Calculated properties

HNMe2 adsorbed on Si(100)-(2×1), with one F on each dimer atom, molecularly adsorbed at 0.85 per nm² by HSE06-D3//r²SCAN+rVV10 (remark: not checked against measurements) => adsorption energy (negative if bound) -0.73 eV
H2O adsorbed on hydroxylated wurtzite ZnO(10-10), with 3.0 terminal OH, 3.0 bridging OH and 3.0 H2O per nm², molecularly adsorbed at 0.75 per nm² by ωB97M-V//r²SCAN+rVV10 (remark: not checked against measurements) => adsorption energy (negative if bound) -0.54 eV
SiH₂-adsorbed hydroxylated anatase TiO₂ (001) surface, 4.7 terminal OH groups/nm², molecularly adsorbed at 0.78 per nm² by rev-vdW-DF2//r²SCAN+rVV10 (remark: not checked against measurements; the gap nearly closes, so it's sensitive to the cell and method; the real surface's reconstruction is left out; a bond of the surface opens) => adsorption energy (negative if bound) -4.02 eV
HCOOH/a-SiO₂ with 4.1 surface OH groups per nm², molecularly adsorbed at 0.69 per nm² by RPBE-D3//r²SCAN+rVV10 (remark: the same calculation in r2SCAN+rVV10 missed its lab check; one small patch, and a learned potential made the glass; the surface is metastable, as it has a lower form) => adsorption energy (negative if bound) -0.77 eV
PhSH adsorbed on amorphous Si2N2O with 1.7 NH2, 3.4 OH and 3.4 NH per nm², molecularly adsorbed at 0.85 per nm² by ωB97M-V//r²SCAN+rVV10 (remark: not checked against measurements; one small patch, and a learned potential made the glass; the surface is metastable, as it has a lower form) => adsorption energy (negative if bound) -0.82 eV
SiI3N(C(CH3)(NCH3))(CH3) adsorbed on Si-terminated IrSi(011) (axes b < a < c) by optB88-vdW//rev-vdW-DF2 (remark: the same calculation in rev-vdW-DF2 missed its lab check; a lower, chelated state may have been missed) => adsorption energy (negative if bound) -1.63 eV, formation energy (against CH4(g), NH3(g), SiH4(g), HI(g) and H2(g)) 0.07 eV
BMe3 adsorbed on amorphous Al2O3 with 7.2 OH per nm², molecularly adsorbed at 0.90 per nm² by HSE06-D3//r²SCAN+rVV10 (remark: not checked against measurements; one small patch, and a learned potential made the glass; the surface is metastable, as it has a lower form) => adsorption energy (negative if bound) -1.02 eV
TaCl₅ adsorbed on fluorinated monoclinic HfO₂(001) with 7.6 bridging F per nm², molecularly adsorbed at 0.95 per nm² by RPBE-D3//r²SCAN+rVV10 (remark: not checked against measurements; one of several forms of this termination; the surface is metastable, as it has a lower form) => adsorption energy (negative if bound) -1.07 eV
EtOH adsorbed on Ru(0001), with a full layer of H in fcc hollows, coverage 0.99 per nm², intact by r²SCAN+rVV10 (remark: not checked against measurements) => adsorption energy (negative if bound) -0.39 eV
SiH2(NHtBu)2 adsorbed on bare CoSi2(111), ending in a Si-Co-Si trilayer, molecularly adsorbed at 0.91 per nm² by r²SCAN+rVV10 (remark: not checked against measurements; at best metastable, as a reacted form is lower in r2SCAN+rVV10) => adsorption energy (negative if bound) -1.04 eV
SiCl₃CH₃* on Ir(111) by r²SCAN+rVV10//rev-vdW-DF2 (remark: the same calculation in rev-vdW-DF2 missed its lab check) => adsorption energy (negative if bound) -0.70 eV, formation energy (against CH4(g), SiH4(g), HCl(g) and H2(g)) -3.19 eV
PF₃_ad on the mixed Ni–Si termination of NiSi(111) already covered by Si adatoms at an areal density of 13.0 nm⁻², 1.54 nm² surface supercell by rev-vdW-DF2 (remark: this method missed its lab check on clean surfaces; the search may have missed a lower arrangement of the layer) => adsorption energy (negative if bound) -0.32 eV
CH3 adsorbed on Al/Sc-terminated Al3Sc(111) by optB88-vdW//rev-vdW-DF2 (remark: the same calculation in rev-vdW-DF2 missed its lab check) => adsorption energy (negative if bound) -2.15 eV, formation energy (against CH4(g) and H2(g)) 0.27 eV
atomic H adsorbed on the clean TiC(100) surface, adsorbate density 0.82 nm^-2 by vdW-DF2 (remark: the same calculation in r2SCAN+rVV10 missed its lab check) => adsorption energy (negative if bound) -2.73 eV, adsorption energy (against half a free H2 molecule) -0.29 eV
AsH₃ on clean TiN(100), molecularly adsorbed at 0.86 per nm² by r²SCAN+rVV10 (remark: this method missed its lab check; the program warned about an electronic state) => adsorption energy (negative if bound) -0.57 eV
N2 adsorbed on a free monolayer of MoS2, with one top S in 16 missing, coverage 0.72 per nm², intact by RPBE-D3//r²SCAN+rVV10 (remark: not checked against measurements) => adsorption energy (negative if bound) -0.16 eV